Simulation summary

With PBEsol (partly with r2SCAN force constants) + T-matrix and Boltzmann transport, we obtain for phosphorus on the carbon site in beta-silicon carbide ([defect] = 1×10²⁰ cm⁻³, q = +1, ignoring scattering from mobile carriers) (remark: the same calculation in r2SCAN missed its lab check on dopants that give free carriers; the defect's scattering is probably a little low; may not be converged in the phonon mesh) a 200 K lattice thermal conductivity of 492 W/(m·K), a 400 K lattice thermal conductivity of 219 W/(m·K) and a 600 K lattice thermal conductivity of 145 W/(m·K).
With r2SCAN + T-matrix and Boltzmann transport, we obtain for oxygen on the arsenic site in cubic boron arsenide in No. 216 (q = -1, spin moment 2 μB, O relaxed off-site, defect density 1e20 cm⁻³, without phonon-carrier scattering) (remark: this method missed its lab check on dopants that give free carriers; leaves out scattering by the defect's spin or reorientation) a 200 K lattice thermal conductivity of 154 W/(m·K), a 400 K lattice thermal conductivity of 94.3 W/(m·K) and a 600 K lattice thermal conductivity of 75.5 W/(m·K).
Calculations on indium on the boron site in zinc-blende boron phosphide in No. 216 (uncharged defects, concentration 1×10^20 cm^-3) with HSE06 (partly with r2SCAN force constants) + T-matrix and Boltzmann transport (remark: the same calculation in r2SCAN missed its lab check; from a small supercell, whose images affect the defect strongly) yield a 200 K lattice thermal conductivity of 206 W/(m·K), a 400 K lattice thermal conductivity of 118 W/(m·K) and a 600 K lattice thermal conductivity of 89.7 W/(m·K).
With PBEsol (partly with r2SCAN force constants) + T-matrix and Boltzmann transport, we obtain for magnesium on the indium site in indium gallium zinc oxide in No. 160 (ordered structure, charge state +1, phonon-carrier scattering neglected, defect concentration 1×10²⁰ cm⁻³, directionally averaged) (remark: the same calculation in r2SCAN missed its lab check on dopants that give free carriers; the defect's scattering is probably a little low; the real, disordered material conducts heat much less well) a 200 K lattice thermal conductivity of 26.4 W/(m·K), a 400 K lattice thermal conductivity of 12.9 W/(m·K) and a 600 K lattice thermal conductivity of 8.57 W/(m·K).